Calculated properties

MACE-MPA-0 (machine-learned potential) gives L12 TiCo3 (Pm-3m) (-2.4% biaxial strain in the (111) plane) an E(ε) − E(0) of 17.46 meV atom⁻¹ and a mean in-plane stress σ<sub>∥</sub> (positive = tensile) of -10.51 GPa. PET-OMAD-S (machine-learned potential) gives In<sub>4</sub>BiSb<sub>2</sub>Se (I-42m, No. 121) (+2% biaxial strain in (100), no Poisson relaxation) an E(ε) − E(0) of 6.931 meV atom⁻¹ and a mean in-plane stress σ<sub>∥</sub> (positive = tensile) of 1.466 GPa. PET-MAD-S 1.6 (machine-learned potential) gives Sc3InN4 (Cmmm) (+4.5% biaxial strain in the (001) plane, other dimensions held) an E(ε) − E(0) of 64.81 meV atom⁻¹ and a mean in-plane stress σ<sub>∥</sub> (positive = tensile) of 18.25 GPa. PET-OMat-S (machine-learned potential) predicts that GaInNAs (Pmn2<sub>1</sub>, No. 31) ((001) plane strained biaxially by -2%) has an E(ε) − E(0) of 5.812 meV atom⁻¹ and a mean in-plane stress σ<sub>∥</sub> (positive = tensile) of -2.416 GPa. PET-MAD-S 1.6 (machine-learned potential) gives Zr6WPt (I4/mmm) (-2.4% uniaxial strain along [110], other dimensions held) an E(ε) − E(0) of 6.472 meV atom⁻¹ and a σ (uniaxial, tension positive) of -4.184 GPa. GGA-PBEsol gives 2H-SiC (P6<sub>3</sub>mc, No. 186) (uniaxial strain ε = -0.8% along [1-100]) an E(ε) − E(0) of 1.048 meV atom⁻¹ and a σ (uniaxial, tension positive) of -3.840 GPa. rigid-ion Morse (force field) predicts that Al<sub>2</sub>O<sub>3</sub> (R3m, No. 160) ((10-10) plane strained biaxially by +2.4%) has an E(ε) − E(0) of 8.669 meV atom⁻¹ and a mean in-plane stress σ<sub>∥</sub> (positive = tensile) of 6.278 GPa. r²SCAN+rVV10 gives TiNi<sub>2</sub> (Cmcm, No. 63) (uniaxial strain ε = +1% along [010]) an E(ε) − E(0) of 0.583 meV atom⁻¹ and a σ (uniaxial, tension positive) of 1.671 GPa. MACE-MPA-0 (machine-learned potential) predicts that NiSi<sub>2</sub> (Fm-3m, No. 225) ((110) plane strained biaxially by +2.25%) has an E(ε) − E(0) of 8.554 meV atom⁻¹ and a mean in-plane stress σ<sub>∥</sub> (positive = tensile) of 4.345 GPa. GFN1-xTB (tight binding) gives hexagonal close-packed Ti ((10-10) plane strained biaxially by -2.4%) an E(ε) − E(0) of 15.06 meV atom⁻¹ and a mean in-plane stress σ<sub>∥</sub> (positive = tensile) of -6.118 GPa. PET-OMat-S (machine-learned potential) predicts that zincblende ZnSe (shear strain of +1.12% between the [110] and [001] directions) has an E(ε) − E(0) of 0.367 meV atom⁻¹ and a tangential stress of 0.435 GPa. PBEsol+D3(BJ)+U predicts that chalcopyrite CuAlS<sub>2</sub> (uniaxial strain ε = +2% along [001]) has an E(ε) − E(0) of 1.238 meV atom⁻¹ and a σ (uniaxial, tension positive) of 1.181 GPa. GFN1-xTB (tight binding) gives ordered AlP<sub>0.75</sub>As<sub>0.25</sub> (P-4m2, No. 115) ((001) plane strained biaxially by +1%) an E(ε) − E(0) of 1.282 meV atom⁻¹ and a mean in-plane stress σ<sub>∥</sub> (positive = tensile) of 0.938 GPa. GGA-PBEsol gives sphalerite ZnTe (shear strain of +4.5% between the [001] and [110] directions) an E(ε) − E(0) of 5.693 meV atom⁻¹ and a tangential stress of 1.454 GPa. MACE-MPA-0 (machine-learned potential) predicts that AgCuAl<sub>2</sub>O<sub>4</sub> (P-6m2, No. 187) (-3.6% biaxial strain in (0001), no Poisson relaxation) has an E(ε) − E(0) of 37.19 meV atom⁻¹ and a mean in-plane stress σ<sub>∥</sub> (positive = tensile) of -16.72 GPa. GGA-PBEsol predicts that HfSn<sub>2</sub>O<sub>6</sub> (P-31m, No. 162) (uniaxial strain ε = +1.2% along [0001]) has an E(ε) − E(0) of 0.809 meV atom⁻¹ and a σ (uniaxial, tension positive) of 1.799 GPa.